According to DD-RSH-CAM, a B interstitial defect in Si₂CN₄ [Aea2] (remark: a lower state may be missing; this method missed its lab check on levels) has a zero-phonon energy for hole capture at a centre of charge 0 of 3.88 eV, a lattice relaxation energy for hole capture by the 0 charge state of 2.16 eV, an average phonon energy for hole capture in charge state 0 of 111 meV, a lower bound to the Huang-Rhys S factor for hole capture at a centre in charge state 0 of 19.4, a classical barrier for nonradiative hole capture in charge state 0 of 0.34 eV and a peak photon energy emitted if hole capture by the 0 charge state is radiative of 1.72 eV.
According to r2SCAN with HSE06 band edges, a Re dopant on a Ge site in ordered Ge₀.₂₅Si₀.₇₅ [P-4m2] (an ordered alloy) (remark: this method missed its lab check on levels) has a zero-phonon line (ZPL) for electron capture at q = 0 of 0.59 eV, an E_rel (e⁻ capture at q = 0) of 0.08 eV and a free-to-bound emission linewidth at 300 K (electron capture in charge state 0) of 0.16 eV.
At the r2SCAN with HSE06 band edges level, a Pt interstitial defect in zinc-blende SiC (remark: a lower state may be missing) shows a zero-phonon line (ZPL) for electron capture at q = +2 of 1.30 eV, an E_rel (e⁻ capture at q = +2) of 0.55 eV, a ⟨ħω⟩ (e⁻ capture, initial q = +2) of 66 meV, a classical electron capture barrier for charge state +2 of 0.26 eV and a free-to-bound emission linewidth at 300 K (electron capture in charge state +2) of 0.48 eV.
At the r2SCAN with HSE06 band edges level, a Si dopant on a Se site in zinc-blende ZnSe (remark: may be too deep; a charge may not be stable) shows a zero-phonon line (ZPL) for electron capture at q = +1 of 1.93 eV, an E_rel (e⁻ capture at q = +1) of 0.72 eV, a ⟨ħω⟩ (e⁻ capture, initial q = +1) of 16 meV, a Huang–Rhys factor (lower bound) for electron capture in the +1 charge state of 45.2, a classical electron capture barrier for charge state +1 of 0.51 eV and a free-to-bound emission linewidth at 300 K (electron capture in charge state +1) of 0.46 eV.